DFT results

SnGeSi4 (space group #156) was studied in DFT-PBE, where its formation energy per atom equals 0.1 eV/atom.
PdNi (space group Pmmn) (spins alternating (010) planes) was studied in DFT-PBE, where its net magnetic moment μ equals 0.0 μB/atom.